{"formula": "Ca6Mg(CO3)7", "sg": "No. 148", "case": "temperature: 300", "xc": "Boltzmann equation in r2SCAN", "average κ_L (r2SCAN, 300 K) [W/mK]": 1.67, "lattice contribution to the thermal conductivity along the least conducting axis at 300 K, calculated by solving the BTE with the r²SCAN functional [W/mK]": 1.55, "highest-to-lowest directional ratio of lattice thermal conductivity κ_l at 300 K obtained by solving the BTE with r2SCAN force constants": 1.11, "mean relative phonon linewidth at 300 K (BTE, r2SCAN) [%]": 5.40, "off-diagonal share of the lattice thermal conductivity at 300 K from r2SCAN Boltzmann transport [%]": 57.00}
{"formula": "Ni8Cu", "sg": "No. 139", "xc": "PBEsol", "lowest principal resistivity ρ_min at 300 K (phonon scattering only) [μΩ·cm]": 2.21, "mean current spin polarization ⟨P⟩ (e-ph scattering only) [%]": 92, "abs(mean current spin polarization), e–ph scattering only [%]": 92, "largest phonon-limited transport spin polarisation along any direction [%]": 92}
{"formula": "ZnSc2O4", "sg": "Fd-3m", "xc": "HSE06", "calculated band gap E_g [eV]": 4.88}
{"formula": "HgZn3Sb8", "sg": "P21", "case": "temperature: 600, bands: hse06, carriers: electrons, doping: 19", "xc": "AMSET without the carriers' screening of phonons (r2SCAN's bands fitted to HSE06's, with spin-orbit coupling)", "inverse electron lifetime due to polar phonons in the impurity-free crystal at 600 K [per ps]": 20.6, "AMSET thermopower at n = 10¹⁹ cm⁻³ and T = 600 K [μV K⁻¹]": -381}